crystal  functional  remark  E_f(V_Ta) [eV]
Ta self-diffusion along the Σ3 (111)[1-10] symmetric tilt grain boundary in bcc Ta  GGA-PBEsol  the same calculation in r2SCAN missed its lab check  0.52